| Crystal | Theory | Remark | Result |
|---|---|---|---|
| Sr0.5Ca0.5SnO3/SrZr0.75Sn0.25O3 on a (001) SrZr0.75Sn0.25O3 substrate | a dielectric-dependent hybrid + SOC | this method failed a lab check: barrier for electrons | conduction-band edge of SrZr0.75Sn0.25O3 above that of Sr0.5Ca0.5SnO3 2.115 eV |
| Ge/AlP0.875Sb0.125 on a (110) GaAs substrate | HSE06 + SOC | this method failed a lab check: barrier for electrons | conduction-band edge of AlP0.875Sb0.125 above that of Ge -0.236 eV |
| GaAs/GaAs0.375P0.625 on a (110) In0.3125Al0.6875P substrate | HSE06 + SOC | - | conduction-band edge of GaAs0.375P0.625 above that of GaAs 0.176 eV; valence-band edge of GaAs above that of GaAs0.375P0.625 0.312 eV; computed bandgap of GaAs 1.381 eV; computed bandgap of GaAs0.375P0.625 1.869 eV |
| In0.5625Al0.4375As0.6875P0.3125/InP on a (001) InP substrate | HSE06 + SOC | - | conduction-band edge of InP above that of In0.5625Al0.4375As0.6875P0.3125 -0.265 eV; valence-band edge of In0.5625Al0.4375As0.6875P0.3125 above that of InP 0.140 eV; computed bandgap of In0.5625Al0.4375As0.6875P0.3125 1.509 eV; computed bandgap of InP 1.384 eV |
| CdTe/Hg0.6875Cd0.3125S0.125Se0.0625Te0.8125 on MgTe(001) | HSE06 + SOC | - | conduction-band edge of Hg0.6875Cd0.3125S0.125Se0.0625Te0.8125 above that of CdTe -0.980 eV; valence-band edge of CdTe above that of Hg0.6875Cd0.3125S0.125Se0.0625Te0.8125 -0.206 eV; computed bandgap of CdTe 1.258 eV; computed bandgap of Hg0.6875Cd0.3125S0.125Se0.0625Te0.8125 0.072 eV |
| InAs0.75P0.25/In0.8125Ga0.1875As on a (001) InAs0.5P0.5 substrate | HSE06 + SOC | - | conduction-band edge of In0.8125Ga0.1875As above that of InAs0.75P0.25 -0.079 eV; valence-band edge of InAs0.75P0.25 above that of In0.8125Ga0.1875As -0.073 eV; computed bandgap of InAs0.75P0.25 0.554 eV; computed bandgap of In0.8125Ga0.1875As 0.403 eV |
| Si0.09375Ge0.90625/GaAs0.125P0.625Sb0.25 on a (110) Si0.09375Ge0.90625 substrate | HSE06 + SOC | this method failed a lab check: barrier for electrons | conduction-band edge of GaAs0.125P0.625Sb0.25 above that of Si0.09375Ge0.90625 0.312 eV |
| In0.4375Ga0.5625As0.4375P0.5625/In0.375Ga0.625P on a (110) GaAs substrate | HSE06 + SOC | - | conduction-band edge of In0.375Ga0.625P above that of In0.4375Ga0.5625As0.4375P0.5625 0.192 eV; valence-band edge of In0.4375Ga0.5625As0.4375P0.5625 above that of In0.375Ga0.625P 0.289 eV; computed bandgap of In0.4375Ga0.5625As0.4375P0.5625 1.453 eV; computed bandgap of In0.375Ga0.625P 1.935 eV |
| Al0.0625Ga0.9375P0.6875Sb0.3125/Al0.3125Ga0.6875As0.9375P0.0625 on a (001) AlAs0.9375P0.0625 substrate | HSE06 + SOC | - | conduction-band edge of Al0.3125Ga0.6875As0.9375P0.0625 above that of Al0.0625Ga0.9375P0.6875Sb0.3125 -0.051 eV; valence-band edge of Al0.0625Ga0.9375P0.6875Sb0.3125 above that of Al0.3125Ga0.6875As0.9375P0.0625 0.362 eV; computed bandgap of Al0.0625Ga0.9375P0.6875Sb0.3125 1.457 eV; computed bandgap of Al0.3125Ga0.6875As0.9375P0.0625 1.768 eV |
| K0.5Na0.5TaO3/BaTiO3 on a (001) GdScO3 substrate | a dielectric-dependent hybrid + SOC | this method failed a lab check: barrier for electrons | conduction-band edge of BaTiO3 above that of K0.5Na0.5TaO3 -0.269 eV |
| In0.5625Ga0.4375P/Al0.75Ga0.25As on GaAs(001) | HSE06 + SOC | - | conduction-band edge of Al0.75Ga0.25As above that of In0.5625Ga0.4375P 0.156 eV; valence-band edge of In0.5625Ga0.4375P above that of Al0.75Ga0.25As -0.030 eV; computed bandgap of In0.5625Ga0.4375P 1.835 eV; computed bandgap of Al0.75Ga0.25As 1.961 eV |
| MgS/Zn0.875Mg0.125S0.375Se0.5Te0.125 on GaAs(001) | HSE06 + SOC | - | conduction-band edge of Zn0.875Mg0.125S0.375Se0.5Te0.125 above that of MgS -0.562 eV; valence-band edge of MgS above that of Zn0.875Mg0.125S0.375Se0.5Te0.125 -1.704 eV; computed bandgap of MgS 4.534 eV; computed bandgap of Zn0.875Mg0.125S0.375Se0.5Te0.125 2.268 eV |